First-principles data

- In-Zn-O in the amorphous phase (In:Zn at. ratio 5:1), O atom (bonded to 3 In and 1 Zn; 2.49 Å from the defect) at an O vacancy holding two H (charge +2; as one H on metal and a hydroxyl; the missing O was bonded to 3 In; nearest metals In at 2.0 Å, In at 2.1 Å, In at 2.3 Å, Zn at 3.4 Å and In at 3.6 Å): HSE06 on r²SCAN geometries (remark: such values missed their lab check; a learned potential made the glass) ¹⁷O quadrupolar coupling constant C_Q -2.86 MHz
- amorphous Ga2O3, O atom (bonded to 3 Ga; 3.78 Å from the defect) at interstitial H (charge +1; as a hydroxyl; nearest metals Ga at 2.3 Å, Ga at 2.6 Å, Ga at 2.7 Å, Ga at 2.7 Å and Ga at 2.9 Å): LAK on r²SCAN geometries (remark: such values missed their lab check; a learned potential made the glass) ¹⁷O quadrupolar coupling constant C_Q 3.18 MHz
- a-In–Ga–Zn–O with cation ratio In:Ga:Zn = 1:2:1, O atom (bonded to 2 In, 1 Ga and 1 Zn; 3.87 Å from the defect) at interstitial H (charge -1; as H on metal; nearest metals Ga at 1.6 Å, Zn at 2.1 Å, In at 2.8 Å, Zn at 3.0 Å and Zn at 3.2 Å): LAK on r²SCAN geometries (remark: such values missed their lab check; a learned potential made the glass; usually not the lowest form at this charge) ¹⁷O quadrupolar coupling constant C_Q -0.72 MHz
- a-In–Ga–Zn–O with cation ratio In:Ga:Zn = 4:1:1, O atom (bonded to 2 In and 1 Zn at 2.01 to 2.06 Å), pristine, quenched model 6: r²SCAN (remark: such values missed their lab check; a learned potential made the glass; the sign means little, as η is near 1) ¹⁷O quadrupolar coupling constant C_Q -5.67 MHz, η (EFG) 0.96
- In-Zn-O in the amorphous phase (In:Zn at. ratio 1:5), O atom (bonded to 1 In and 3 Zn at 1.94 to 2.17 Å), pristine, quenched model 4: HSE06 on r²SCAN geometries (remark: such values missed their lab check; a learned potential made the glass; the sign means little, as η is near 1) ¹⁷O quadrupolar coupling constant C_Q 2.76 MHz
- amorphous In-Ga-Zn oxide (In:Ga:Zn = 3:2:1), O atom (bonded to 4 In and 1 Zn; 3.16 Å from the defect) at an O vacancy holding one H (charge +1; as H on metal; the missing O was bonded to 2 In, 1 Ga and 1 Zn; nearest metals Ga at 1.9 Å, Zn at 2.1 Å, In at 2.3 Å, In at 2.7 Å and In at 3.2 Å): LAK on r²SCAN geometries (remark: such values missed their lab check; a learned potential made the glass) ¹⁷O quadrupolar coupling constant C_Q -1.91 MHz
- a-In–Ga–Zn–O with cation ratio In:Ga:Zn = 2:1:2, O atom (bonded to 2 In, 1 Ga and 1 Zn; 2.88 Å from the defect) at an O vacancy holding one H (charge -1; as H on metal; the missing O was bonded to 2 In and 2 Zn; nearest metals In at 2.0 Å, Zn at 2.0 Å, In at 2.1 Å, Zn at 2.3 Å and Ga at 3.4 Å): HSE06 on r²SCAN geometries (remark: such values missed their lab check; a learned potential made the glass; it may ionize in a larger cell; metals trap two of the electrons, and in HSE06 such forms are almost never as stable as charge +1) ¹⁷O quadrupolar coupling constant C_Q 3.02 MHz
- a-InGaZnO4 (low density, 5.53 g/cc), O atom (bonded to 3 In and 1 Ga; 3.29 Å from the defect) at interstitial H (charge +1; as a hydroxyl; nearest metals In at 2.5 Å, In at 2.6 Å, Ga at 2.9 Å, In at 3.2 Å and In at 3.5 Å): HSE06 on r²SCAN geometries (remark: such values missed their lab check; a learned potential made the glass) ¹⁷O quadrupolar coupling constant C_Q 3.11 MHz